First-principles data

According to GGA-PBEsol, Ti2Au3In3 (Amm2) (at 6 GPa) has a DOS near E_F (about ±0.2 eV) of 0.629 states/eV per atom. According to LDA, BaNi2As2 (C2/m) has a DOS near E_F (about ±0.2 eV) of 0.748 states/eV per atom. According to PET-OMat-S (machine-learned potential), M'-type DyTaO4 (+1% biaxial strain in the (010) plane) has an E_strain of 2.569 meV atom⁻¹ and an average in-plane stress (tensile positive) of 3.217 GPa. According to MEAM (force field), CoCu (P-6m2) (-1.6% biaxial strain in the (10-10) plane) has an average volume per atom of 11.4 Å³/atom. At the GLLB-SC level, monoclinic Mo4SeTe7 (Pm) shows a reciprocal of the direction-averaged inverse hole effective mass of 1.902 m_e. According to GGA-PBEsol, V2AlC MAX phase has a DOS near E_F (about ±0.2 eV) of 0.571 states/eV per atom. At the PET-MAD-S 1.6 (machine-learned potential) level, orthorhombic PdPt2S3 (Cmc21) shows an average volume per atom of 17.7 Å³/atom. According to PBE+D3(BJ), hexagonal WSSe (P-6m2) (+0.8% biaxial strain in the (0001) plane) has a unit-cell edge length a of 3.239 Å, a lattice constant c of 24.83 Å, a theoretical density of 8.683 g/cm^3, a mean nearest-neighbor separation of 2.467 Å, a smallest first-neighbour distance of selenium of 2.527 Å and a distance from selenium to the furthest atom in its first coordination sphere of 2.533 Å. At the GGA-PBEsol level, cubic Mo3Ag (Pm-3n) shows a density of states at the Fermi level of 0.680 states/eV per atom. According to r²SCAN, Ga2PAs (Pmn21) (-1% biaxial strain in the (001) plane) has an ε(0) of 12.2. According to EAM (force field), WFe (Cmmm) (+1% uniaxial strain along [001]) has an E_strain of 1.152 meV atom⁻¹ and an axial stress under uniaxial loading (tensile positive) of 2.678 GPa. At the GFN1-xTB (tight binding) level, hexagonal NbMoSe4 (P-6m2) (-1.2% biaxial strain in the (0001) plane) (remark: doubtful: it relaxed to a cell whose proportions differ from the given one's by over 8%) shows an average volume per atom of 18.4 Å³/atom.